Simulation summary

HSE06@PBE gives PbCl2-type BaCl2(010) (7.0 Å film) a theoretical smallest direct gap of 6.423 eV.
PBEsol gives orthorhombic SnSiO4 (C222_1) a volume of 16 Å³/atom.
PBE gives hexagonal CuTiSn(10-10) (P6_3mc) (15.3 Å film) a work function of 4.5 eV.
SCAN gives substitutional chlorine on the selenium site (6-fold site) in a sheet of Bi2Se3 (under +1% of biaxial strain in its plane, 8.33% Cl) (remark: doubtful: the moment doesn't fit the electron count, so bands are partly filled on this k-mesh) a net spin moment of the cell of 0.556 μB and a largest spin moment on one atom of 0.041 μB.